sinoite (Si<sub>2</sub>N<sub>2</sub>O), Ni<sub>Si</sub> center, charge -2, spin 1, about C1 symmetry, nucleus: Si with 1 O at 1.65 Å and 3 N at 1.65 to 1.76 Å, 2.99 Å from the atom with the most spin by DD-PBE0 on HSE06 geometries (remark: the isotropic part lacks core polarization) => ²⁹Si isotropic hyperfine coupling constant 2.74 MHz, anisotropic HF interaction constant b for ²⁹Si (defined by A∥ = a + 2b) -0.45 MHz